r²SCAN run on orthorhombic BaMnO2Se (Cmcm, orthorhombic), (010)-oriented surface, Se-terminated, with Ba beneath finished: Se surface-atom displacement along the outward normal, referenced to the slab center = -0.02 Å
r²SCAN run on B2 IrAl (Pm-3m), (110) surface, ending in IrAl over IrAl finished: Al surface-atom displacement along the outward normal, referenced to the slab center = 0.13 Å, Ir surface-atom displacement along the outward normal, referenced to the slab center = -0.10 Å
r²SCAN run on tetragonal SrAu2Si2 (I4/mmm, tetragonal), (101)-oriented surface, terminated by a half layer of Sr, with Au beneath finished: Sr surface-atom displacement along the outward normal, referenced to the slab center = -0.09 Å
r²SCAN run on tetragonal Ti3Te (I-4, tetragonal), (110)-oriented surface, Ti-terminated, with Ti and Ti beneath finished: Ti surface-atom displacement along the outward normal, referenced to the slab center = -0.48 Å
r²SCAN run on beta-ZrSi (Cmcm), (010) surface, ending in Zr over Si finished: Zr surface-atom displacement along the outward normal, referenced to the slab center = -0.18 Å
r²SCAN run on NpP (Fm-3m), (100) surface, ending in NpP over NpP finished: Np surface-atom displacement along the outward normal, referenced to the slab center = -0.08 Å, P surface-atom displacement along the outward normal, referenced to the slab center = 0.02 Å
r²SCAN run on monoclinic La2Fe2Si2C (C2/m, monoclinic), (20-1)-oriented surface, Si-terminated, with Fe beneath finished: Si surface-atom displacement along the outward normal, referenced to the slab center = -0.05 Å
r²SCAN run on trigonal KScMo2O8 (P-3m1, trigonal), (10-12)-oriented surface, terminated by a half layer of O, with a half layer of O and MoO2 beneath finished: O surface-atom displacement along the outward normal, referenced to the slab center = -0.26 Å
r²SCAN run on tetragonal Ta3Si2 (P4/mbm, tetragonal), (100)-oriented surface, terminated by a half layer of Ta, with Si beneath finished: Ta surface-atom displacement along the outward normal, referenced to the slab center = -0.21 Å
r2SCAN+rVV10 run on CsBi2Br7 (P-1), (001) surface, ending in Br over Br and Bi finished: Br surface-atom displacement along the outward normal, referenced to the slab center = 0.12 Å
r²SCAN run on YNiGa4 (Cmcm), (100) surface, ending in YNiGa4 over YNiGa4 finished: Ni surface-atom displacement along the outward normal, referenced to the slab center = -0.09 Å, Y surface-atom displacement along the outward normal, referenced to the slab center = -0.02 Å
r²SCAN run on tetragonal Mo2MnB2 (P4/mbm, tetragonal), (201)-oriented surface, B-terminated, with Mo beneath finished: B surface-atom displacement along the outward normal, referenced to the slab center = -0.10 Å
r²SCAN run on cubic Mn (I-43m, cubic), (110)-oriented surface, terminated by 2 Mn, with 2 Mn and Mn beneath finished: Mn surface-atom displacement along the outward normal, referenced to the slab center = 0.04 Å
r2SCAN+rVV10 run on orthorhombic CsPbPSe4 (Pnma, orthorhombic), (010)-oriented surface, terminated by a half layer of Se, with CsPbPSe2 beneath finished: Se surface-atom displacement along the outward normal, referenced to the slab center = -0.13 Å
r²SCAN run on Lu3CuO6 (P-1), (1-10) surface, ending in O over O and O finished: O surface-atom displacement along the outward normal, referenced to the slab center = -0.01 Å
r²SCAN run on LaIr2GaSi (P4/nmm), (112) surface, ending in Si over Ir finished: Si surface-atom displacement along the outward normal, referenced to the slab center = -0.11 Å
r²SCAN run on tetragonal Ag4CuF5 (I4/m, tetragonal), (100)-oriented surface, F-terminated, with Ag beneath finished: F surface-atom displacement along the outward normal, referenced to the slab center = -0.15 Å
r²SCAN run on HfMn6Sn6 (P6/mmm), (10-11) surface, ending in 2 Sn over 3 Mn finished: Sn surface-atom displacement along the outward normal, referenced to the slab center = 0.05 Å
r²SCAN run on BaMgF4 (Cmcm), (110) surface, ending in F over Ba finished: F surface-atom displacement along the outward normal, referenced to the slab center = -0.16 Å
r²SCAN run on SrCaTi2O6 (Pmc21), (010) surface, ending in 2 O over O finished: O surface-atom displacement along the outward normal, referenced to the slab center = -0.26 Å
r²SCAN run on hexagonal Sc3AgAl3Si2 (P-62m, hexagonal), (10-10)-oriented surface, Sc-terminated, with Si beneath finished: Sc surface-atom displacement along the outward normal, referenced to the slab center = -0.14 Å
r²SCAN run on TaCoB2 (Pnma), (100) surface, ending in Co over Ta finished: Co surface-atom displacement along the outward normal, referenced to the slab center = -0.04 Å
r²SCAN run on tetragonal ScTiN2 (P4/mmm, tetragonal), (100)-oriented surface, terminated by a half layer of ScN, with TiN beneath finished: Sc surface-atom displacement along the outward normal, referenced to the slab center = -0.13 Å, N surface-atom displacement along the outward normal, referenced to the slab center = -0.22 Å
r²SCAN run on tetragonal Th2Au (I4/mcm, tetragonal), (110)-oriented surface, terminated by a half layer of Th, with Th beneath finished: Th surface-atom displacement along the outward normal, referenced to the slab center = -0.35 Å
r²SCAN run on LaFe2P2 (I4/mmm), (103) surface, ending in Fe over P finished: Fe surface-atom displacement along the outward normal, referenced to the slab center = -0.27 Å
r2SCAN+rVV10 run on monoclinic InSbS (C2/m, monoclinic), (40-1)-oriented surface, Sb-terminated, with In beneath finished: Sb surface-atom displacement along the outward normal, referenced to the slab center = -0.02 Å
r²SCAN run on tetragonal MgGa2SnN4 (I-42m, tetragonal), (101)-oriented surface, terminated by a half layer of Mg, with N beneath finished: Mg surface-atom displacement along the outward normal, referenced to the slab center = -0.29 Å
r²SCAN run on rhombohedral BaTa2V2O11 (R-3m, rhombohedral), (10-14)-oriented surface, terminated by a half layer of Ta2O6, with V beneath finished: Ta surface-atom displacement along the outward normal, referenced to the slab center = -0.10 Å
r²SCAN run on hexagonal Sc2Al (P63/mmc, hexagonal), (11-20)-oriented surface, Sc2Al-terminated, with Sc2Al beneath finished: Al surface-atom displacement along the outward normal, referenced to the slab center = -0.09 Å
r²SCAN run on triclinic Ca4HfN4 (P-1, triclinic), (2-21)-oriented surface, Ca4HfN4-terminated, with Ca4HfN4 beneath finished: Hf surface-atom displacement along the outward normal, referenced to the slab center = -0.07 Å
r²SCAN run on triclinic CeHf3O8 (P-1, triclinic), (010)-oriented surface, O-terminated, with O and O beneath finished: O surface-atom displacement along the outward normal, referenced to the slab center = -0.18 Å
r²SCAN run on tetragonal Sc2VIr5B2 (P4/mbm, tetragonal), (110)-oriented surface, terminated by a half layer of V, with ScIr2 beneath finished: V surface-atom displacement along the outward normal, referenced to the slab center = -0.01 Å